Simulation summary

gaseous SbCl2(NCO) (name: dichloro(isocyanato)antimony) was studied in G0W0@ωB97X-D3(BJ)//ωB97X-D3(BJ) (remark: not checked against measurements), where its vertical ionization energy from occupied level 2 (counted from the HOMO, degenerate levels as one) equals 11.4 eV, its vertical ionization energy from occupied level 3 (counted from the HOMO, degenerate levels as one) equals 11.6 eV, its vertical ionization energy from occupied level 4 (counted from the HOMO, degenerate levels as one) equals 11.9 eV, its vertical ionization energy from occupied level 5 (counted from the HOMO, degenerate levels as one) equals 12.3 eV, its vertical ionization energy from occupied level 6 (counted from the HOMO, degenerate levels as one) equals 12.7 eV and its vertical ionization energy from occupied level 7 (counted from the HOMO, degenerate levels as one) equals 13.2 eV.
RuF5* → RuF4* + F* on RuAl(100), Al-terminated, 2.8 CH3CH(CH2)CH3 nm⁻² precoverage (in-plane cell area 1.07 nm²) was studied in RPBE//rev-vdW-DF2 (remark: any barrier to entering the layer is left out), where its transition-state energy relative to the gas-phase reactant equals -5.98 eV.
Within HSE06-D3(BJ)//r²SCAN+rVV10 with a ωB97M-V cluster correction, the reaction N-H* + ScCp3 → N-Sc(C5H5)2* + CpH (first ligand exchange) on β-Si$_3$N$_4$(0001) functionalized with 6.0 NH$_2$ and 6.0 NH per square nanometer (slab area 1.50 nm² per cell) (remark: not checked against measurements) is found to have a reaction energy from separated reactants to separated products of -0.04 eV, a net energy change for adsorption plus surface reaction, starting from separated reactants and excluding product desorption of -0.44 eV and an energy of desorption of the volatile reaction product of 0.40 eV.
A Ga atom (bonded to 4 O; 3.19 Å from the defect) at interstitial H (charge -1; as a hydroxyl; nearest metals Ga at 2.4 Å, Ga at 2.4 Å, Ga at 2.5 Å, Ga at 3.0 Å and Ga at 3.2 Å) in Ga$_2$O$_3$ (amorphous) was studied in DFT (r2SCAN) (remark: such values missed their lab check; a learned potential made the glass; metals trap two of the electrons), where its ⁷¹Ga C_Q equals -15.3 MHz and its quadrupolar asymmetry parameter η$_Q$ equals 0.59.
Within r²SCAN+rVV10, tetragonal SrTiO$_3$(001) with a TiO$_2$ top layer, initially bare, after 14.9 HCl per nm² are adsorbed (1.21 nm^2 surface supercell) (remark: a rebuilt layer, which a real surface needn't reach) is found to have a mean Bader charge of added Cl bonded to 1 Ti of -0.62 e and a mean Cl-Ti bond length for added Cl bonded to 1 Ti of 2.355 angstrom.
A N dopant on a Sb site ($\mathrm{N_{Sb}}$) in GaSb-I (neutral charge state) was studied in DFT-PBEsol (remark: the host's gap nearly or wholly closes in this functional; sensitive to a small gap between the defect's levels), where its direction-independent on-site spring constant k of nitrogen equals 9.4 eV/Å².
One impact of a neutral 25 eV Kr atom on amorphous SiO2 with 4.1 Si-CH3 per nm² (incident along the normal, on a line that passes 0.98 Å from H 1.2 Å above the top and 1.54 Å from H 1.4 Å above the top, slab at 0 K, depths below the host's highest atom, negative above it) was studied in r²SCAN molecular dynamics (remark: one trajectory, not a mean; a learned potential made the glass), where its projectile depth after 50.8 fs equals -0.87 angstrom, its projectile depth after 64.5 fs equals -0.25 angstrom, its projectile depth after 174.6 fs equals 2.62 angstrom, its projectile depth after 349.4 fs equals 3.03 angstrom, its projectile depth after 489.4 fs equals 0.47 angstrom and its projectile depth after 668.7 fs equals -2.82 angstrom.
Within RPBE on r²SCAN geometries, vacancy-mediated Sb diffusion in TiSi in Pnma (substituting for Si, with an Si vacancy partner, cell setting b < c < a) (remark: the same calculation in r2SCAN missed its lab check) is found to have a diffusion activation energy at constant vacancy concentration of 2.59 eV.
Within RPBE, a single F atom adsorbed on Os(0001) (remark: the same calculation in r2SCAN+rVV10 missed its lab check on barriers) is found to have a lowest hopping diffusion barrier of 0.270 eV.
An In atom (neighbours O at 2.07, 2.08, 2.20 and 2.23 Å; nearest metal Zn at 3.19 Å; 2.08 Å from the defect) with the most spin in its sphere at an O vacancy holding one H (charge 0; as H on metal; the missing O was bonded to 2 In and 2 Zn; nearest metals Zn at 2.0 Å, In at 2.1 Å, In at 2.1 Å, Zn at 3.2 Å and Zn at 3.5 Å) in amorphous oxide with a metal composition of In:Ga:Zn = 5:1:3 was studied in DFT (r2SCAN) (remark: a learned potential made the glass; it may ionize in a larger cell; this form is never the stable one in HSE06), where its s-projected atomic spin population (PAW sphere) equals 0.106 electrons, its p-projected spin density integrated over the atomic PAW sphere equals 0.073 electrons and its d-projected spin population within the atomic PAW sphere equals 0.002 electrons.
Within ωB97X-D3(BJ), the formation of Ta(N(CH$_3$)$_2$)(CH$_3$)$_3$Cl and SiH$_3$Cl from Ta(CH$_3$)$_3$Cl$_2$ and SiH$_3$N(CH$_3$)$_2$ by gas-phase ligand exchange is found to have a new Ta–N bond length in the first product of 1.93 angstrom, a Mayer bond order of the new Ta-N bond in the first product of 1.25, a partial atomic charge (Hirshfeld) on Ta in product 1 of 0.68 e, a Si–Cl internuclear separation for the new bond in the second-listed product of 2.05 angstrom, a Mayer bond order (MBO) of the newly formed Si–Cl bond in the second product of 1.13 and a Si Hirshfeld charge (product 2) of 0.34 e.
Within PBEsol ΔSCF on r²SCAN+rVV10 geometries, a C atom (in C5H13O2Si; bonded to 3 H and O; one of 2 alike) of the adsorbed product of the step O-H* + Si(nPr)(OMe)3 → O-Si(nPr)(OMe)2* + MeOH on OH-terminated m-HfO$_2$(-111) (terminal OH: 2.3 nm⁻², bridging OH: 2.3 nm⁻²) (θ = 0.76 nm⁻²) (remark: not checked against measurements; the product may have lower forms) is found to have a core-level C 1s binding-energy shift (relative to C bonded to 3 H and O in gaseous Si(nPr)(OMe)3, a mean over 3 such atoms) of -0.92 eV.
Within RPBE + defect scattering theory, the O–vacancy complex ($\mathrm{O_{i}}$–$\mathrm{V_{La}}$) in Al$_2$La in Fd-3m (remark: not checked against measurements) is found to have a residual resistivity per atomic percent in the dilute limit of 45.5 μΩ cm per at.%.
Within HSE06 ΔSCF on r²SCAN+rVV10 geometries, a C atom (bonded to 3 H and C; one of 6 alike) of intact adsorbed W(NtBu)2(NMe2)2 on bare MgO(100) (coverage 0.57 per nm²) (remark: not checked against measurements) is found to have a core-level C 1s binding-energy shift (relative to C bonded to 3 H and C in gaseous W(NtBu)2(NMe2)2) of -0.65 eV.
Within r²SCAN + one-dimensional multiphonon theory with HSE06 coupling, Ni on Al's site in α-Al2O3 in R-3c (net spin 1 μB at charge 0 and 2 μB at charge -1) (remark: from an extrapolated curve; other routes probably dominate; such values missed their lab check badly, and real capture can be far faster) is found to have a hole capture cross section by direct multiphonon emission at 300 K for the defect in charge state -1 of 1.7e-18 cm².
Within transition-state theory with Eckart tunneling on PW6B95-D3(BJ)//ωB97X-D3(BJ), the gas-phase protolysis SiHCl2NH2 + NH3 → SiCl2(NH2)2 + H2 (remark: the same calculation in ωB97M-V missed its lab check on rates) is found to have a base-10 logarithm of the limiting high-pressure rate constant k$_∞$ in cm³ molecule⁻¹ s⁻¹ at 100 °C of -31.7, a base-10 logarithm of the limiting high-pressure rate constant k$_∞$ in cm³ molecule⁻¹ s⁻¹ at 200 °C of -28.2, a base-10 logarithm of the limiting high-pressure rate constant k$_∞$ in cm³ molecule⁻¹ s⁻¹ at 300 °C of -25.8 and a base-10 logarithm of the limiting high-pressure rate constant k$_∞$ in cm³ molecule⁻¹ s⁻¹ at 400 °C of -24.1.
An O atom (neighbours Zn at 1.89 Å (which has 4 O), Zn at 1.92 Å (4 O), In at 2.15 Å (5 O); 3.09 Å from the defect) at an O vacancy holding one H (charge -1; as H on metal; the missing O was bonded to 2 In and 2 Zn; nearest metals In at 2.2 Å, In at 2.3 Å, Zn at 2.4 Å, Ga at 2.9 Å and Zn at 3.0 Å) in amorphous oxide with a metal composition of In:Ga:Zn = 2:1:3 was studied in HSE06 on r²SCAN geometries (remark: such values missed their lab check; a learned potential made the glass; it may ionize in a larger cell; metals trap two of the electrons, and in HSE06 such forms are almost never as stable as charge +1), where its ¹⁷O QCC (C_Q) equals 5.35 MHz and its quadrupolar asymmetry parameter η$_Q$ equals 0.39.
Within rev-vdW-DF2, SiCl$_4$ adsorbate on CoSi$_2$(111) (Si termination) precovered with acetylacetonate at 3.4 nm⁻² (1.49 nm² cell, acac: acetylacetonate) (remark: this method missed its lab check on clean surfaces; the surface itself rearranges; the layer rearranges into a lower form than its reference; the layer has a lower arrangement that the search missed; the clean surface's cell may differ in width) is found to have a shift in adsorption energy vs. the clean surface (positive if weaker) of 0.06 eV.
Within r²SCAN+rVV10, rutile-structured TiO$_2$ with Ti-site co-substitution of 1 Gd and 1 Ta per 16-f.u. supercell (most stable of the configurations tested, unstressed, monoclinic Cm) (remark: not checked against measurements; the rutile cell can't hold a distortion that may lower it; 4f levels left out) is found to have a proportion of the valence band edge derived from oxygen states of 0.97, a Ti-projected weight of the conduction band edge of 0.87, an O-projected weight of the conduction band edge of 0.06 and a Ta-projected weight of the conduction band edge of 0.06.
The Sc–Y complex ($\mathrm{Sc_{Al}}$–$\mathrm{Y_{Al}}$) in wurtzite AlN in P6$_3$mc (charge -1, spin 1/2, about C1 symmetry, nucleus: N with 4 Al at 1.87 to 1.93 Å, 3.62 Å from the atom with the most spin) was studied in r²SCAN on HSE06 geometries, where its local spin population from Voronoi analysis equals 0.037 electrons.
substitutional Al on an Si site at the coincidence interface between tetragonal MoSi$_2$(110) and Ru(0001) (one impurity atom per 1.24 nm², near-coincidence match of 7:19 surface cells, in-plane rotation 4.2°, misfit accommodated by straining the ruthenium 1.6% and 1.3%) was studied in RPBE (remark: the same calculation in r2SCAN missed its lab check; an idealized interface, with no sites tried inside the Ru; the conductor would break within itself first), where its effect of solute on work of separation, per solute atom, Rice-Wang (positive = cohesion-enhancing, negative = embrittling), MoSi$_2$-side fracture surface carrying the solute equals -0.14 eV.
An O atom (bonded to 2 In, 1 Ga and 1 Zn at 1.98 to 2.23 Å) in amorphous oxide with a metal composition of In:Ga:Zn = 3:1:1 (pristine, quenched model 7) was studied in HSE06 on r²SCAN geometries (remark: such values missed their lab check; a learned potential made the glass), where its ¹⁷O QCC (C_Q) equals -3.71 MHz.
Within TASK on r²SCAN geometries, rutile GeO$_2$ (P42/mnm) with Cl/(Cl+O) = 1.04% (7.5×10²⁰ cm⁻³) (neutral dopants in a periodic supercell, undoped r2SCAN lattice parameters, without SOC) (remark: the same calculation in HSE06 missed its lab check) is found to have a m$_{opt}$,∥c (undoped host, RBA, matched electron concentration) of 0.375 m_0 and an optical effective mass normal to c of the undoped host at the same electron density in the rigid-band approximation of 0.460 m_0.
Within r²SCAN+rVV10, the band of the bend of OH bonded to Si (mixed with the Si-O stretch of OH bonded to Si; motion of the slab's own bonds; one mode per cell) at the reacting site after the step O-H* + O-MoO2Cl* → (O)2MoO2* + HCl (earlier: MoO2Cl2 binds at O-H and loses Cl as HCl) on Si(100)-(2×1) with 0.5 ML OH and 0.5 ML H (one of each on every dimer, OH all on one side of the row) (supercell cross-section 1.2 nm²) (remark: the product may have lower forms) is found to have an ω$_{harm}$ of 883 cm⁻¹ and a harmonic band position after H → D exchange of 647 cm⁻¹.
An In atom (bonded to 5 O and 1 H; to 6 O without the defect; 1.95 Å from the defect) at an O vacancy holding one H (charge +1; as H on metal; the missing O was bonded to 3 In; nearest metals In at 2.1 Å, In at 2.2 Å, In at 2.3 Å, In at 3.1 Å and In at 3.2 Å) in In$_2$O$_3$ (amorphous) was studied in LAK on r²SCAN geometries (remark: such values missed their lab check, which had only other elements; a learned potential made the glass; the sign means little, as η is near 1), where its ¹¹⁵In quadrupolar coupling constant C_Q equals -87 MHz.
Within r²SCAN+rVV10//rev-vdW-DF2, the reaction CH3CHCH3* → CH3CHCH2* + H* on Si/Ti-terminated Ti5Si3(0001) (remark: the same calculation in rev-vdW-DF2 missed its lab check; run without spin, with rev-vdW-DF2's change with spin added; the program warned about an electronic state; the barrier may be too low, as DFT didn't follow the whole path) is found to have a reaction barrier measured from the adsorbed reactant of 0.87 eV.
Within r²SCAN ΔSCF on r²SCAN+rVV10 geometries, a C atom (in C2H6N; bonded to 3 H and N; one of 2 alike) of reacted HfCp(NMe2)3 (split into C9H17HfN2 (on Ge) and C2H6N (on Si)) on bare Si0.5Ge0.5(100), with buckled dimers (p(2×2)) (coverage 0.82 per nm²) (remark: its lab check passed, but had no case like this; one random arrangement of the alloy; other products may be lower) is found to have a C 1s BE (vs. E$_{vac}$ of the adsorbate-free surface, one-point calibration to experiment) of 290.26 eV.
S migration by the interstitial mechanism in Ni2Al3 in P-3m1 (at rest S takes a site of Ni and pushes that atom out, in the fastest direction, within the (001) plane, under 1 bar each of H2S and H2, as if the solution stayed dilute and no compound formed) was studied in r²SCAN + harmonic transition-state theory (remark: not checked against measurements; the lowest interstitial has a host atom off its site, which may take a high barrier to reach; in the undisturbed crystal it would dissolve less, bind to vacancies more strongly and perhaps move faster; one saddle of the network is mostly a move of host atoms, with an assumed prefactor; reaching this path from the most stable site may cost more), where its log10 P (permeability in atoms/m/s, T = 100 °C) equals -11.2, its log10 P (permeability in atoms/m/s, T = 400 °C) equals 2.7 and its log10 P (permeability in atoms/m/s, T = 800 °C) equals 9.3.
Within DD-RSH-CAM, a vanadium dopant on a Ti site in Pb$_2$ZrTiO$_6$ in R3m (remark: this charge state isn't settled) is found to have a nearest-neighbour distance d$_{NN}$ of V (neighbour: O), charge +1 of 1.72 angstrom, a vanadium displacement from the lattice site in the +1 charge state of 0.06 angstrom, a nearest-neighbour distance d$_{NN}$ of V (neighbour: O), charge 0 of 1.68 angstrom, a vanadium displacement from the lattice site in the 0 charge state of 0.08 angstrom, a nearest-neighbour distance d$_{NN}$ of V (neighbour: O), charge -1 of 2.01 angstrom and a vanadium displacement from the lattice site in the -1 charge state of 0.10 angstrom.
Ti/Au(111) (single adatom, B step, triangular microfacet) was studied in DFT-PBEsol (remark: the same calculation in r2SCAN+rVV10 missed its lab check on metal adatoms; the adatom is metastable, as it's lower once it enters or rearranges the surface), where its atomic adsorption energy at the ascending step edge, relative to the free atom (negative if bound) equals -5.509 eV.
Within DFT (r2SCAN), Si_Ru at the RuAl(110)/α-quartz SiO$_2$(0001) coincidence interface with O-terminated SiO$_2$ (optimal segregation site, A = 1.26 nm² per solute, coincidence lattice of 10:6 surface meshes, azimuthal rotation 0°, SiO$_2$ strained by 1.1% and -1%) (remark: an idealized interface, with no sites tried inside the SiO2; the partner has distorted; may not be fully relaxed; the host has moments that may be an artifact; the interface was relaxed in a higher electronic state) is found to have a d$_{min}$(Si-Ru) at the Si solute of 2.37 angstrom, a d$_{min}$(Si-Al) at the Si solute of 2.93 angstrom, a Bader partial charge of the Si impurity atom of 0.75 e and a Voronoi volume of the Si solute of 13.7 Å³.
Ti at an interstitial site ($\mathrm{Ti_{i}}$) in ordered Mg$_{0.125}$Zn$_{0.875}$Se in F-43m (alloy with an ordered atomic arrangement) was studied in DFT (r2SCAN), where its Q$_{Bader}$(Ti), q = +4 equals 1.65 e, its Q$_{Bader}$(Ti), q = +3 equals 1.51 e, its Q$_{Bader}$(Ti), q = +2 equals 1.35 e and its Q$_{Bader}$(Ti), q = +1 equals 1.09 e.